1. ScTi2B6 (space group P6/mmm): r²SCAN D(E) averaged from about 0.2 eV below to about 0.2 eV above E_F 0.181 states/eV per atom
2. TiTaMnNi (space group F-43m), +0.5% biaxial strain in the (001) plane: r²SCAN+SOC D(E) averaged from about 0.2 eV below to about 0.2 eV above E_F 1.080 states/eV per atom, average Fermi velocity 2.746 10⁵ m/s, strain energy 0.560 meV/atom, average in-plane normal stress (+ tensile, − compressive) 1.289 GPa